* polycrystalline C11b MoSi2 interconnect line with a 1 nm nonconducting liner, trench aspect ratio (depth:width) of 2, 295 K, walls fully diffuse, grain size = linewidth: r2SCAN + a Boltzmann-Landauer line model (remark: not checked against measurements; some of the line model's inputs missed their lab checks; the grain boundaries' resistance may depend on the cell; the grain boundaries' resistance may not be converged) resistance per length (8 nm wide trench) 66000 Ω/μm, resistance per length (10 nm wide trench) 29600 Ω/μm, resistance per length (15 nm wide trench) 7530 Ω/μm, resistance per length (20 nm wide trench) 2990 Ω/μm, resistance per length (50 nm wide trench) 186 Ω/μm, resistance per length (12 nm wide trench) 15800 Ω/μm
* CsCl-type RuAl polycrystalline interconnect with a 2 nm dielectric liner, trench aspect ratio (depth:width) of 2, 295 K, walls fully diffuse, grain size = linewidth: r2SCAN + a Boltzmann-Landauer line model (remark: not checked against measurements; some of the line model's inputs missed their lab checks; the grain boundaries' resistance may not be converged; a grain boundary is taken without spin, though a magnetic state lies lower; another form of a grain boundary would change it) resistance per length (10 nm wide trench) 3500 Ω/μm, resistance per length (15 nm wide trench) 770 Ω/μm, resistance per length (20 nm wide trench) 302 Ω/μm, resistance per length (50 nm wide trench) 23.8 Ω/μm
* polycrystalline hcp Ru interconnect line with a 1 nm nonconducting liner, trench twice as deep as wide, 295 K, diffuse walls, grain length three times the conductor's width: r2SCAN + a Boltzmann-Landauer line model (remark: not checked against measurements; some of the line model's inputs missed their lab checks; the functionals differ widely on the bulk resistivity; the grain boundaries' resistance may not be converged) resistance per length (12 nm wide trench) 535 Ω/μm
* polycrystalline fcc Ag interconnect line with no liner, trench aspect ratio (depth:width) of 2, 295 K, walls fully diffuse, grain size = linewidth: LAK + a Boltzmann-Landauer line model (remark: not checked against measurements; some of the line model's inputs missed their lab checks; the grain boundaries' resistance may not be converged; the grain boundaries' resistance may depend on the cell) resistance per length (8 nm wide trench) 961 Ω/μm, resistance per length (10 nm wide trench) 514 Ω/μm, resistance per length (15 nm wide trench) 168 Ω/μm, resistance per length (20 nm wide trench) 77.0 Ω/μm, resistance per length (50 nm wide trench) 7.29 Ω/μm
* polycrystalline L12 Al3Sc interconnect line with a 2 nm nonconducting liner, trench aspect ratio (depth:width) of 2, 295 K, walls fully diffuse, grain size = linewidth: PBEsol + a Boltzmann-Landauer line model (remark: not checked against measurements; some of the line model's inputs missed their lab checks; the grain boundaries' resistance may depend on the cell) resistance per length (10 nm wide trench) 4670 Ω/μm, resistance per length (15 nm wide trench) 999 Ω/μm, resistance per length (20 nm wide trench) 381 Ω/μm, resistance per length (50 nm wide trench) 26.7 Ω/μm
* a polycrystalline fluorite CoSi2 interconnect line with a 1 nm nonconducting liner, trench twice as deep as wide, 295 K, diffuse walls, no grain boundaries: r2SCAN + a Boltzmann-Landauer line model (remark: not checked against measurements; some of the line model's inputs missed their lab checks) resistance per length (12 nm wide trench) 657 Ω/μm
* polycrystalline bcc Mo interconnect line with a 1 nm nonconducting liner, trench twice as deep as wide, 295 K, diffuse walls, grain length three times the conductor's width: LAK + a Boltzmann-Landauer line model (remark: not checked against measurements; some of the line model's inputs missed their lab checks; the grain boundaries' resistance may not be converged) resistance per length (12 nm wide trench) 633 Ω/μm
* CsCl-type RhAl polycrystalline interconnect with a 1 nm dielectric liner, trench twice as deep as wide, 295 K, diffuse walls, grain length three times the conductor's width: r2SCAN + a Boltzmann-Landauer line model (remark: not checked against measurements; some of the line model's inputs missed their lab checks; the grain boundaries' resistance may not be converged) resistance per length (12 nm wide trench) 1360 Ω/μm
* polycrystalline fcc Ir metallization line with a 1 nm insulating liner, trench twice as deep as wide, 295 K, diffuse walls, no grain boundaries: r2SCAN + a Boltzmann-Landauer line model (remark: not checked against measurements; some of the line model's inputs missed their lab checks; the functionals differ widely on the bulk resistivity) resistance per length (12 nm wide trench) 312 Ω/μm
* polycrystalline fcc Al metallization line with a 0.5 nm insulating liner, trench aspect ratio (depth:width) of 2, 295 K, walls fully diffuse, grain size = linewidth: PBEsol + a Boltzmann-Landauer line model (remark: not checked against measurements; some of the line model's inputs missed their lab checks) resistance per length (8 nm wide trench) 1130 Ω/μm, resistance per length (10 nm wide trench) 573 Ω/μm, resistance per length (15 nm wide trench) 177 Ω/μm, resistance per length (20 nm wide trench) 79.9 Ω/μm, resistance per length (50 nm wide trench) 7.64 Ω/μm
* polycrystalline fcc Rh metallization line with a 0.5 nm insulating liner, trench aspect ratio (depth:width) of 2, 295 K, walls fully diffuse, grain size = linewidth: PBEsol + a Boltzmann-Landauer line model (remark: not checked against measurements; some of the line model's inputs missed their lab checks) resistance per length (8 nm wide trench) 1230 Ω/μm, resistance per length (10 nm wide trench) 644 Ω/μm, resistance per length (15 nm wide trench) 211 Ω/μm, resistance per length (20 nm wide trench) 99.6 Ω/μm, resistance per length (50 nm wide trench) 11.0 Ω/μm
* polycrystalline fcc Cu metallization line with a 0.5 nm insulating liner, trench aspect ratio (depth:width) of 2, 295 K, walls fully diffuse, grain size = linewidth: PBEsol + a Boltzmann-Landauer line model (remark: not checked against measurements; some of the line model's inputs missed their lab checks; the grain boundaries' resistance may not be converged; the grain boundaries' resistance may depend on the cell) resistance per length (8 nm wide trench) 994 Ω/μm, resistance per length (10 nm wide trench) 501 Ω/μm, resistance per length (15 nm wide trench) 152 Ω/μm, resistance per length (20 nm wide trench) 67.3 Ω/μm, resistance per length (50 nm wide trench) 5.99 Ω/μm